At the PET-OMat-S (machine-learned potential) level, K4Te3Se (space group Pm) shows a formation energy per atom of -0.8 eV/atom.
At the r2SCAN level, Cd3BeSSe3 (space group P3m1) shows a formation energy per atom of -0.7 eV/atom.
At the PBEsol level, Sr2Fe2CP2 (space group C2/m) shows a formation energy per atom of -0.7 eV/atom.
According to MS-B86bl, ScIrTiSi2 (space group C2/m) (remark: doubtful: it includes the strain energy of another functional's geometry) has a formation energy per atom of -0.9 eV/atom.
According to SevenNet-l3i5 (machine-learned potential), the Mg-In-Sn-Bi compound MgInSnBi (space group No. 99) has a formation energy per atom of -0.1 eV/atom.
According to r2SCAN, BaInAlO4 (space group I4mm) has a formation energy per atom of -2.5 eV/atom.
According to r2SCAN, ScAuSn (space group P-6m2) has a formation energy per atom of -0.7 eV/atom.
According to PBEsol, AsNi2PdTe (space group No. 11) has a formation energy per atom of -0.3 eV/atom.
According to SevenNet-l3i5 (machine-learned potential), Ba2IrAuCd4 (space group Amm2) has a formation energy per atom of -0.3 eV/atom.
At the PET-OMat-S (machine-learned potential) level, the Ti-V-Mo compound TiV4Mo (space group No. 216) shows a formation energy per atom of 0.0 eV/atom.
At the r2SCAN level, Zr3C2N (space group Immm) shows a formation energy per atom of -1.4 eV/atom.
According to r2SCAN, Al4NP2As (space group Pmm2) has a formation energy per atom of -0.8 eV/atom.
According to PBEsol, Sc3GaAl4N8 (space group Cm) has a formation energy per atom of -1.4 eV/atom.
At the PBEsol level, Nb4TaC5 (niobium tantalum carbide) (space group No. 87) shows a formation energy per atom of -0.6 eV/atom.
According to HSE06, Y2ScInN4 (yttrium scandium indium nitride) (space group No. 25) has a formation energy per atom of -1.4 eV/atom.
According to PET-OMat-S (machine-learned potential), Pt5NiSb (space group P4/mmm) has a formation energy per atom of -0.2 eV/atom.
At the HSE06 level, the Th-Pb compound ThPb (space group No. 221) (remark: doubtful: it includes the strain energy of another functional's geometry) shows a formation energy per atom of -0.3 eV/atom.
At the PET-OMat-S (machine-learned potential) level, ZrIrAs (zirconium iridium arsenide) (space group No. 215) shows a formation energy per atom of -0.6 eV/atom.
According to SevenNet-0 (machine-learned potential), the Ru-Ag-Cu compound Ru6AgCu (space group No. 12) (remark: doubtful: it relaxed to a cell whose proportions differ from the given one's by over 8%) has a formation energy per atom of 0.4 eV/atom.
According to r²SCAN-L, Ge4SSe5 (space group No. 12) (remark: doubtful: it includes the strain energy of another functional's geometry) has a formation energy per atom of -0.1 eV/atom.
According to PBEsol, Li2UO3 (space group C2/m) has a formation energy per atom of -2.4 eV/atom.
At the GAM level, PtCo2Ge2 (platinum cobalt germanide) (space group No. 127) shows a formation energy per atom of -0.3 eV/atom.
According to MACE-MPA-0 (machine-learned potential), the Nb-Mo compound NbMo4 (space group No. 12) has a formation energy per atom of -0.1 eV/atom.
At the optPBE-vdW level, CaV2O4 (space group Cmcm) (remark: not the ground state; doubtful: it includes the strain energy of another functional's geometry) shows a formation energy per atom of -2.7 eV/atom.